First-principles data

an O vacancy near the interface of amorphous SiO2 on monolayer MoS2, 4.5 Å into the amorphous SiO2 from interface 1, total charge 0, reaction: Si-Si + a free H atom → Si• + H-Si, or a bridge of H; RPBE (remark: one path at one site in one model; may include a change elsewhere in the stack; not checked against measurements); E_final (ref. neutral site + isolated H atom): -0.67 eV
OH-covered bixbyite In₂O₃(111), bridging OH site density 3.4 per nm², reaction O-H* + AlCl3 → O-AlCl2* + HCl (first ligand exchange), 1.78 nm² supercell; transition-state theory on r2SCAN+rVV10 (remark: this method missed its lab check on barriers; the products lie above the transition state; the saddle may be that of another motion); log10 of the rate coefficient in s⁻¹ for crossing the barrier out of the adsorbed state at 100 °C: -1.9; log10 of the rate coefficient in s⁻¹ for crossing the barrier out of the adsorbed state at 200 °C: 1.2; log10 of the rate coefficient in s⁻¹ for crossing the barrier out of the adsorbed state at 300 °C: 3.3; log10 of the rate coefficient in s⁻¹ for crossing the barrier out of the adsorbed state at 400 °C: 4.8